Calculated properties

When MgZnO2 (Pmc21) with Hf on 6.25% of the Zn sites (1.3×10²¹ cm⁻³) (ordered alloy, periodic array of neutral dopants, at the undoped r2SCAN lattice, no spin-orbit coupling) is calculated with TASK on r²SCAN geometries (remark: not checked against measurements; the conduction band edge is ill-defined), the doping-induced shift of the lowest level of the split conduction band edge is -0.837 eV, the unfolded spectral weight of the lowest component of the split conduction band minimum is 48 %, the doping-induced shift of the second-lowest level of the split conduction band edge is 0.719 eV and the Bloch spectral weight of the next-to-lowest level of the split CB edge is 47 %. When Be-doped 4H-SiC (P6₃mc, 1.3×10²¹ cm⁻³, 2.78% of C sites substituted) (periodic array of neutral dopants, site beside 4 Si (quasi-cubic), at the undoped r2SCAN lattice, site symmetry 3m, no spin-orbit coupling) is calculated with LAK on r²SCAN geometries (remark: not checked against measurements; another form is close in energy, and other methods may prefer it), the doping-induced shift ΔE of the lowest sublevel of the split CB edge for minority-spin electrons is 0.086 eV, the spectral weight of the lowest level of the split conduction band edge (minority spin) is 62 %, the doping-induced shift of the second-lowest level of the split conduction band edge (minority spin) is 0.260 eV and the spectral weight of the next-to-lowest minority-spin level formed by the splitting of the bottom of the conduction band is 33 %. When GaP (F-43m) at a substitutional Ge doping level of 3.9×10²⁰ cm⁻³ (Ga-site dopant fraction x = 1.56%) (periodic array of neutral dopants, at the undoped r2SCAN lattice, no spin-orbit coupling) is calculated with TASK on r²SCAN geometries (remark: not checked against measurements; its carriers are neither clearly free nor bound; the conduction band edge is ill-defined), the doping-induced shift ΔE of the lowest sublevel of the split CB edge for minority-spin electrons is -0.163 eV, the spectral weight of the lowest level of the split conduction band edge (minority spin) is 34 %, the doping-induced shift of the second-lowest level of the split conduction band edge (minority spin) is 0.028 eV and the spectral weight of the next-to-lowest minority-spin level formed by the splitting of the bottom of the conduction band is 57 %. When F-43m AlAs with [S_As] = 1.4×10²¹ cm⁻³ (6.25% of As sites) (periodic array of neutral dopants, at the undoped r2SCAN lattice, no spin-orbit coupling) is calculated with r2SCAN (remark: not checked against measurements), the doping-induced shift of the lowest level of the split conduction band edge is -0.171 eV, the unfolded spectral weight of the lowest component of the split conduction band minimum is 31 %, the doping-induced shift of the second-lowest level of the split conduction band edge is -0.023 eV and the Bloch spectral weight of the next-to-lowest level of the split CB edge is 66 %. We ran LAK on r²SCAN geometries on Pmc21 MgZnO2 doped with 1.3×10^21 cm^-3 Ge on Mg sites (6.25% substitution) (ordered alloy, periodic array of neutral dopants, at the undoped r2SCAN lattice, no spin-orbit coupling) (remark: not checked against measurements; the conduction band edge is ill-defined) and found that its doping-induced shift of the lowest level of the split conduction band edge is -1.510 eV, its unfolded spectral weight of the lowest component of the split conduction band minimum is 25 %, its doping-induced shift of the second-lowest level of the split conduction band edge is 0.430 eV and its Bloch spectral weight of the next-to-lowest level of the split CB edge is 71 %. We ran HSE06 on r²SCAN geometries on Zn-doped 4H-SiC (P6₃mc, 3.0×10²¹ cm⁻³, 6.25% of Si sites substituted) (periodic array of neutral dopants, site beside 4 C (hexagonal), at the undoped r2SCAN lattice, site symmetry 3m, no spin-orbit coupling) (remark: not checked against measurements; another form is close in energy, and other methods may prefer it; its carriers are neither clearly free nor bound) and found that its doping-induced shift ΔE of the lowest sublevel of the split CB edge for minority-spin electrons is 0.054 eV, its spectral weight of the lowest level of the split conduction band edge (minority spin) is 22 %, its doping-induced shift of the second-lowest level of the split conduction band edge (minority spin) is 0.169 eV, its spectral weight of the next-to-lowest minority-spin level formed by the splitting of the bottom of the conduction band is 34 %, its minority-spin ΔECB of the third-lowest split conduction band edge level on doping is 0.483 eV and its spectral weight of the third-lowest level into which the conduction band edge splits, minority spin is 28 %. We ran LAK on r²SCAN geometries on Cd-doped 4H-SiC (P6₃mc, 1.3×10²¹ cm⁻³, 2.78% of C sites substituted) (periodic array of neutral dopants, site beside 4 Si (hexagonal), at the undoped r2SCAN lattice, site symmetry 3m, no spin-orbit coupling) (remark: not checked against measurements; another form is close in energy, and other methods may prefer it) and found that its change in energy on doping of the lowest component of the split majority-spin conduction band edge is -1.358 eV, its spectral weight of the lowest sublevel of the split conduction band edge (majority spin) is 11 %, its doping-induced shift of the second-lowest sublevel of the split conduction band edge (majority spin) is -0.007 eV, its spectral weight of the second-lowest CBM-derived level (majority spin) is 57 %, its shift on doping of the third-lowest level of the split conduction band edge (majority spin) is 0.197 eV and its w3 of the split conduction band minimum (majority spin) is 23 %. When SiGe (F-43m) with S on 6.25% of the Si sites (1.5×10²¹ cm⁻³) (ordered alloy, periodic array of neutral dopants, at the undoped r2SCAN lattice, site symmetry -43m, no spin-orbit coupling) is calculated with LAK on r²SCAN geometries (remark: not checked against measurements; another form is close in energy, and other methods may prefer it; its carriers are neither clearly free nor bound; the conduction band edge is ill-defined), the doping-induced shift of the lowest level of the split conduction band edge is -0.379 eV, the unfolded spectral weight of the lowest component of the split conduction band minimum is 50 %, the doping-induced shift of the second-lowest level of the split conduction band edge is 0.152 eV and the Bloch spectral weight of the next-to-lowest level of the split CB edge is 42 %.